Computed values

We ran DFT-PBE on SnSiO4 (P21/c) and found that its density is 5.757 g/cm³, its mean distance to the nearest neighbour is 1.831 Å, its lattice constant a is 5.331 Å, its lattice constant b is 4.600 Å, its lattice constant c is 5.348 Å and its β of the conventional cell is 112.0 °.